DFT results

At the r²SCAN level, C(Si)-V(Si) in 4H-SiC (P6_3mc) (at the h site of Si and the k site of Si, spin moment 2 μB in charge state -2 and 1 μB in charge state -3) (remark: the spin is unsure; this method missed its lab check) shows an E(2-/3-) - E_VBM of 2.43 eV and an E_CBM - E(2-/3-) of 0.18 eV. At the r²SCAN level, cation-anion co-doped ZrO2 (Y on 6.25% of metal sites, H on 3.12% of anion sites) in the antipolar orthorhombic Pbca phase (zero external stress, random alloy modelled by one Zr30Y2O62H2 SQS) (remark: not checked against measurements) shows a relative energy with respect to the ferroelectric Pca2_1 phase of -6.4 meV per formula unit. At the HSE06 ΔSCF on r2SCAN geometries level, the nearest metal to an H on metal at interstitial H (charge -1) in amorphous mixed oxide of indium, gallium and zinc in the atomic proportions 5:1:3 (remark: not checked against measurements; a learned potential made the glass; some sites include a lasting rearrangement of the glass; most sites probably have a lower form) shows a dispersion (1 s.d.) of indium 3d core-level shifts among the 13 such sites occupied by indium of 0.20 eV and a dispersion (1 s.d.) of zinc 2p core-level shifts among the 11 such sites occupied by zinc of 0.19 eV. According to r2SCAN+rVV10, a short-circuited Mo(110)/wurtzite Al0.67Sc0.33N(0001)/Mo(110) capacitor (8 cation planes thick, ordered alloy with zigzag chains of the rarer cation, bcc Mo strained to fit the film, abrupt single-domain model, with 1/3 N added for each outermost cation at its top interface, polarized toward the top interface, at the interface that the polarization points away from) (remark: not checked against measurements) has an interplanar distance from the film's interfacial cation layer to the nearest electrode plane of 2.55 Å, an interface-plane rumpling on the electrode side of 0.27 Å, an areal charge density σ of the nearer electrode half from Bader analysis of 3.42 e/nm², an average atoms-in-molecules (AIM) charge q(N) of the film's outermost nitrogen of -2.01 e and a max. height of film N above the film's terminating cation layer of 0.86 Å.